| compound | system | theory | remark | initial-state ΔBE(In 1s) vs. the In mean in the defect-free film [eV] | initial-state In 1s core-level binding energy shift relative to the same atom in the defect-free structure [eV] |
|---|---|---|---|---|---|
| underdense amorphous InGaZnO4 of density 4.75 g/cm³ | In atom (bonded to 5 O; 2.88 Å from the defect) at an O vacancy (charge +2; the missing O was bonded to 3 In; nearest metals In at 2.4 Å, In at 2.6 Å, In at 2.9 Å, Zn at 3.1 Å and In at 4.0 Å) | r²SCAN | not checked against measurements; a learned potential made the glass; without the cell's charged background, about 0.2 eV higher per unit of positive charge; with the core hole its sign may differ | 0.40 | 0.38 |
| amorphous In2O3 | In atom (bonded to 6 O; 3.56 Å from the defect) at interstitial H (charge -1; as H on metal; nearest metals In at 1.8 Å, In at 2.0 Å, In at 3.1 Å, In at 3.4 Å and In at 3.4 Å) | r²SCAN | not checked against measurements; a learned potential made the glass; usually not the lowest form at this charge; includes a lasting rearrangement of the glass; without the cell's charged background, about 0.2 eV higher per unit of positive charge; with the core hole its sign may differ | -0.02 | -0.14 |
| amorphous multicomponent oxide with In, Ga and Zn cations in a mole ratio of 1:2:1 | In atom (with a share of the trapped electrons; neighbours O at 2.09, 2.15, 2.32 and 2.36 Å; nearest metal Ga at 2.67 Å; 1.62 Å from the defect) at an O vacancy (charge 0; the missing O was bonded to 1 In, 2 Ga and 1 Zn; nearest metals Ga at 1.6 Å, In at 1.6 Å, Zn at 1.9 Å, Ga at 3.2 Å and Ga at 3.2 Å) | r²SCAN | not checked against measurements; a learned potential made the glass; includes a lasting rearrangement of the glass; with the core hole its sign may differ | 0.20 | -0.09 |
| a-In-Ga-O (cation ratio In:Ga = 3:1) | In atom (bonded to 4 O and 1 H; to 5 O without the defect; 1.86 Å from the defect) at interstitial H (charge -1; as H on metal; nearest metals In at 1.8 Å, In at 1.9 Å, Ga at 3.1 Å, In at 3.2 Å and In at 3.4 Å) | r²SCAN | not checked against measurements; a learned potential made the glass; usually not the lowest form at this charge; includes a lasting rearrangement of the glass; without the cell's charged background, about 0.2 eV higher per unit of positive charge; with the core hole its sign may differ | 0.51 | 0.49 |
| amorphous multicomponent oxide with In, Ga and Zn cations in a mole ratio of 3:1:1 | In atom (bonded to 4 O; to 5 O without the defect; 2.62 Å from the defect) at an O vacancy holding two H (charge +2; as one H on metal and a hydroxyl; the missing O was bonded to 3 In and 1 Ga; nearest metals Ga at 1.7 Å, In at 2.3 Å, In at 2.6 Å, In at 2.9 Å and In at 3.3 Å) | r²SCAN | not checked against measurements; a learned potential made the glass; without the cell's charged background, about 0.2 eV higher per unit of positive charge; with the core hole its sign may differ | 0.88 | 0.38 |
| amorphous multicomponent oxide with In, Ga and Zn cations in a mole ratio of 2:1:2 | In atom (bonded to 5 O; 2.81 Å from the defect) at an O vacancy holding two H (charge 0; as two H on metals; the missing O was bonded to 1 In, 1 Ga and 2 Zn; nearest metals Zn at 2.0 Å, Zn at 2.0 Å, Ga at 2.5 Å, In at 2.8 Å and Zn at 3.1 Å) | r²SCAN | not checked against measurements; a learned potential made the glass; includes a lasting rearrangement of the glass; with the core hole its sign may differ | 0.27 | 0.06 |
| a-In-Zn-O (cation ratio In:Zn = 5:1) | In atom (with a share of the trapped electrons; neighbours O at 2.13, 2.28 and 2.31 Å; nearest metal In at 3.19 Å; 3.54 Å from the defect) at interstitial H (charge -1; as a hydroxyl; nearest metals Zn at 2.4 Å, Zn at 2.5 Å, In at 2.7 Å, In at 2.7 Å and In at 3.5 Å) | r²SCAN | not checked against measurements; a learned potential made the glass; it may ionize in a larger cell; metals trap two of the electrons, and in HSE06 such forms are almost never as stable as charge +1; includes a lasting rearrangement of the glass; without the cell's charged background, about 0.2 eV higher per unit of positive charge; with the core hole its sign may differ | 0.31 | 0.28 |
| amorphous multicomponent oxide with In, Ga and Zn cations in a mole ratio of 1:1:2 | In atom (bonded to 5 O; 3.90 Å from the defect) at an O vacancy (charge +2; the missing O was bonded to 2 In and 2 Zn; nearest metals In at 2.0 Å, Zn at 2.4 Å, In at 2.5 Å, Zn at 3.2 Å and Zn at 3.3 Å) | r²SCAN | not checked against measurements; a learned potential made the glass; includes a lasting rearrangement of the glass; without the cell's charged background, about 0.2 eV higher per unit of positive charge; with the core hole its sign may differ | 0.41 | 0.53 |
| a-In-Zn-O (cation ratio In:Zn = 1:1) | In atom (bonded to 5 O; 3.76 Å from the defect) at an O vacancy (charge +2; the missing O was bonded to 4 In; nearest metals In at 2.1 Å, In at 2.3 Å, In at 2.3 Å, In at 2.6 Å and Zn at 3.0 Å) | r²SCAN | not checked against measurements; a learned potential made the glass; without the cell's charged background, about 0.2 eV higher per unit of positive charge; with the core hole its sign may differ | 0.38 | -0.13 |
| amorphous multicomponent oxide with In, Ga and Zn cations in a mole ratio of 1:3:2 | In atom (bonded to 6 O; 3.54 Å from the defect) at an O vacancy holding one H (charge +1; as H on metal; the missing O was bonded to 1 In and 2 Ga; nearest metals Ga at 1.9 Å, Ga at 1.9 Å, In at 2.7 Å, Zn at 3.4 Å and In at 3.5 Å) | r²SCAN | not checked against measurements; a learned potential made the glass; without the cell's charged background, about 0.2 eV higher per unit of positive charge; with the core hole its sign may differ | 0.02 | 0.08 |
| amorphous multicomponent oxide with In, Ga and Zn cations in a mole ratio of 3:1:2 | In atom (bonded to 4 O; 3.50 Å from the defect) at interstitial H (charge +1; as a hydroxyl; nearest metals Ga at 2.7 Å, In at 2.8 Å, In at 2.8 Å, In at 2.8 Å and Zn at 2.9 Å) | r²SCAN | not checked against measurements; a learned potential made the glass; includes a lasting rearrangement of the glass; without the cell's charged background, about 0.2 eV higher per unit of positive charge; with the core hole its sign may differ | -0.28 | -0.06 |
| a-In-Ga-O (cation ratio In:Ga = 1:2) | In atom (bonded to 6 O; to 5 O without the defect; 3.14 Å from the defect) at interstitial H (charge +1; as a hydroxyl; nearest metals Ga at 2.5 Å, In at 2.6 Å, In at 2.6 Å, In at 2.9 Å and In at 2.9 Å) | r²SCAN | not checked against measurements; a learned potential made the glass; includes a lasting rearrangement of the glass; without the cell's charged background, about 0.2 eV higher per unit of positive charge; with the core hole its sign may differ | -0.06 | 0.13 |
| amorphous multicomponent oxide with In, Ga and Zn cations in a mole ratio of 4:1:1 | In atom (bonded to 6 O; 3.89 Å from the defect) at an O vacancy (charge +2; the missing O was bonded to 2 In and 1 Ga; nearest metals In at 2.1 Å, In at 2.2 Å, Ga at 2.2 Å, In at 3.2 Å and In at 3.9 Å) | r²SCAN | not checked against measurements; a learned potential made the glass; without the cell's charged background, about 0.2 eV higher per unit of positive charge; with the core hole its sign may differ | 0.21 | 0.16 |
| amorphous multicomponent oxide with In, Ga and Zn cations in a mole ratio of 2:2:1 | In atom (bonded to 6 O; 3.57 Å from the defect) at interstitial H (charge -1; as H on metal; nearest metals Zn at 1.6 Å, In at 2.0 Å, In at 3.3 Å, Ga at 3.4 Å and In at 3.6 Å) | r²SCAN | not checked against measurements; a learned potential made the glass; usually not the lowest form at this charge; includes a lasting rearrangement of the glass; without the cell's charged background, about 0.2 eV higher per unit of positive charge; with the core hole its sign may differ | 0.04 | -0.09 |
| amorphous In-Ga oxide (In:Ga = 1:1) | In atom (bonded to 5 O; 2.86 Å from the defect) at interstitial H (charge +1; as a hydroxyl; nearest metals Ga at 2.4 Å, In at 2.7 Å, Ga at 2.8 Å, In at 2.9 Å and In at 3.1 Å) | r²SCAN | not checked against measurements; a learned potential made the glass; includes a lasting rearrangement of the glass; without the cell's charged background, about 0.2 eV higher per unit of positive charge; with the core hole its sign may differ | -0.01 | -0.05 |
| amorphous multicomponent oxide with In, Ga and Zn cations in a mole ratio of 2:1:1 | In atom (bonded to 6 O; 2.69 Å from the defect) at interstitial H (charge -1; as a hydroxyl; nearest metals In at 2.6 Å, In at 2.7 Å, Zn at 2.8 Å, Ga at 2.8 Å and Zn at 3.2 Å) | r²SCAN | not checked against measurements; a learned potential made the glass; it may ionize in a larger cell; metals trap two of the electrons, and in HSE06 such forms are almost never as stable as charge +1; without the cell's charged background, about 0.2 eV higher per unit of positive charge; with the core hole its sign may differ | -0.23 | 0.04 |